Compound & Space group & Functional & Calculated band gap [eV] \\
\hline
orthorhombic ordered In0.2Ga0.8Sb & #44 & DFT (PBE) & 0.00 \\